Computed values

Compound & Symmetry & System & Method & Remark & Result \\
\hline
2H-tungsten disulfide & P6$_{3}$/mmc & tin-for-sulfur substitution & r²SCAN+rVV10 & this charge state isn't settled & Bader charge on Sn for defect charge state q = 0 0.58 e \\
α-antimony telluride & - & tin-for-antimony substitution & r²SCAN+rVV10 & - & Bader charge on Sn for defect charge state q = -1 0.66 e \\
3R-MoS2 & R3m & Sn on Mo's site & r²SCAN+rVV10 & - & Bader charge on Sn for defect charge state q = 0 1.60 e; Bader charge on Sn for defect charge state q = -1 1.61 e; Bader charge on Sn for defect charge state q = -2 1.62 e \\
tetragonal barium titanate & P4mm & tin-for-barium substitution & r2SCAN meta-GGA & the perfect host is probably unstable at 0 K & Bader charge on Sn for defect charge state q = +2 2.42 e; Bader charge on Sn for defect charge state q = +1 1.91 e; Bader charge on Sn for defect charge state q = 0 1.45 e \\
SnF$_{4}$(001) facet & - & top Sn atom (originally bonded to 6 F) carrying 2 hfac (the surface has 2 F fewer), surface unit cell of 1.65 nm² & r²SCAN+rVV10 & - & net Bader charge on the Sn atom 2.75 e; total Bader charge of the ligands -1.21 e; Δz of the Sn atom (positive outward) 1.24 angstrom; smallest bond length linking the tin atom to the surface 2.16 angstrom; number of remaining Sn–surface bonds 4 \\
ZrSiO4 & I41/amd & Sn on Zr's site & r2SCAN meta-GGA & - & Bader charge on Sn for defect charge state q = 0 2.71 e; Bader charge on Sn for defect charge state q = -2 1.61 e \\
fluorine-terminated rutile SnO$_{2}$(110) at 9.3 F nm⁻² & - & top Sn atom (originally bonded to 5 O and 1 F) carrying 3 CH3 (the surface has 3 F fewer), surface unit cell of 1.29 nm² & r²SCAN+rVV10 & a state may be metastable; sensitive to the slab's thickness & net Bader charge on the Sn atom 1.74 e; total Bader charge of the ligands -0.92 e; Δz of the Sn atom (positive outward) 3.26 angstrom; smallest bond length linking the tin atom to the surface 2.10 angstrom; number of remaining Sn–surface bonds 1 \\
anatase titanium dioxide & - & tin-for-titanium substitution & r2SCAN meta-GGA & - & Bader charge on Sn for defect charge state q = +2 2.63 e; Bader charge on Sn for defect charge state q = 0 2.66 e \\
wurtzite CdS & P63mc & Sn on S's site & r²SCAN+rVV10 & this charge state isn't settled & Bader charge on Sn for defect charge state q = +4 1.07 e; Bader charge on Sn for defect charge state q = +2 0.87 e; Bader charge on Sn for defect charge state q = +1 0.00 e; Bader charge on Sn for defect charge state q = 0 -0.14 e; Bader charge on Sn for defect charge state q = -1 -0.26 e \\
monoclinic arsenic triselenide & C2/m & tin-for-selenium substitution, 4i Wyckoff site, 3 As neighbours, mean distance 2.64 Å & r²SCAN+rVV10 & - & Bader charge on Sn for defect charge state q = 0 0.66 e; Bader charge on Sn for defect charge state q = -2 0.50 e \\
clean GaN(10-10) & - & neutral Sn atom on Ga's site, 1.32 nm² cell & r²SCAN+rVV10 & the reference has a trapped carrier, so it depends on that one's depth & Bader charge of the Sn atom (in the top atomic layer) 1.47 e; Bader charge of the Sn atom (in the second atomic layer) 2.05 e; Bader charge of the Sn atom (in the third atomic layer) 2.01 e; Bader charge of the Sn atom (in the fourth atomic layer) 2.04 e; Bader charge of the Sn atom (in the sixth atomic layer) 2.05 e \\
zincblende gallium arsenide & - & tin-for-gallium substitution & r2SCAN meta-GGA & - & Bader charge on Sn for defect charge state q = +1 0.86 e \\
CuAu-I Ga$_{0.5}$Al$_{0.5}$As & - & tin-for-aluminum substitution, ordered alloy & r2SCAN meta-GGA & - & Bader charge on Sn for defect charge state q = +1 0.87 e \\
zincblende indium phosphide & - & tin-for-indium substitution & r²SCAN+rVV10 & - & Bader charge on Sn for defect charge state q = +1 1.08 e \\
3C-silicon carbide & F$\bar{4}$3m & tin-for-carbon substitution & r2SCAN meta-GGA & this charge state isn't settled; may be far off, from a poor partition & Bader charge on Sn for defect charge state q = +3 -0.25 e; Bader charge on Sn for defect charge state q = +2 -0.65 e \\
H-covered diamond(111) & - & neutral Sn atom on C's site, 0.88 nm² surface cell & r²SCAN+rVV10 & charges from the smooth valence density & Bader charge of the Sn atom (in the eighth atomic layer) 1.68 e \\
PbZrO3 & Pbam & Sn on Pb's site, on the 4g site with 4 O neighbours at a mean 2.50 Å & r2SCAN meta-GGA & - & Bader charge on Sn for defect charge state q = +2 2.39 e; Bader charge on Sn for defect charge state q = 0 1.39 e; Bader charge on Sn for defect charge state q = -2 1.22 e \\
LiNbO3-type lithium tantalate & - & tin-for-lithium substitution & r2SCAN meta-GGA & - & Bader charge on Sn for defect charge state q = +3 2.58 e; Bader charge on Sn for defect charge state q = +1 1.51 e \\
alpha-gallium oxide & - & tin-for-gallium substitution & r2SCAN meta-GGA & - & Bader charge on Sn for defect charge state q = +1 2.58 e \\